formula  space group  functional  remark  mixing energy relative to Ga2Se3 and Ga2S3 in the Cc structure [meV per atom]
triclinic ordered Ga2Se0.5S2.5  P1, No. 1  PBE+D4  doubtful: it includes the strain energy of another functional's geometry  4.197